Computed values

## AgTe₂Y in P4̄2₁m, No. 113
r²SCAN results
powder d_eff: 0.74 pm/V
maximum SHG coefficient d for parallel pump and harmonic polarizations: 1.01 pm/V
Miller's ratio: 0.001 pm/V

## Al₂S₂Se₂Zn in C2, No. 5
r²SCAN results
powder d_eff: 8.57 pm/V
maximum SHG coefficient d for parallel pump and harmonic polarizations: 12.1 pm/V
Miller's ratio: 0.117 pm/V

## bismuth(III) oxide (Bi₂O₃) in P6₃mc, No. 186
r²SCAN results
powder d_eff: 13.7 pm/V
maximum SHG coefficient d for parallel pump and harmonic polarizations: 30.8 pm/V
Miller's ratio: 0.061 pm/V

## Cu₂F₈Sr in I422, No. 97
r²SCAN results
powder d_eff: 0.00 pm/V
maximum SHG coefficient d for parallel pump and harmonic polarizations: 0.00 pm/V

## AlO₆Sc₃ in Cmc2₁, No. 36
r²SCAN results
powder d_eff: 1.07 pm/V
maximum SHG coefficient d for parallel pump and harmonic polarizations: 2.19 pm/V
Miller's ratio: 0.033 pm/V

## Mg₂P₂Zn in P3m1, No. 156
r²SCAN results
powder d_eff: 12.8 pm/V
maximum SHG coefficient d for parallel pump and harmonic polarizations: 24.5 pm/V
Miller's ratio: 0.022 pm/V

## NbCoSn in F-43m
r²SCAN results
powder d_eff: 99.8 pm/V
maximum SHG coefficient d for parallel pump and harmonic polarizations: 136 pm/V
refractive index: 4.682
Miller's ratio: 0.011 pm/V

## Zn2TeS in Cm
r²SCAN results
powder d_eff: 21.4 pm/V
maximum SHG coefficient d for parallel pump and harmonic polarizations: 33.3 pm/V
Miller's ratio: 0.112 pm/V

## GaAlP2 in R3m
r²SCAN results
powder d_eff: 23.9 pm/V
maximum SHG coefficient d for parallel pump and harmonic polarizations: 34.1 pm/V
Miller's ratio: 0.061 pm/V

## Ag₂CaF₈Zr in I4̄, No. 82
r²SCAN results
powder d_eff: 0.47 pm/V
maximum SHG coefficient d for parallel pump and harmonic polarizations: 0.65 pm/V
Miller's ratio: 0.105 pm/V

## MgZnTi2O6 in R3
r²SCAN results
powder d_eff: 2.33 pm/V
maximum SHG coefficient d for parallel pump and harmonic polarizations: 3.18 pm/V
Miller's ratio: 0.041 pm/V

## AgBi2SbS6 in R3
r²SCAN results
powder d_eff: 37.5 pm/V
maximum SHG coefficient d for parallel pump and harmonic polarizations: 53.6 pm/V
Miller's ratio: 0.038 pm/V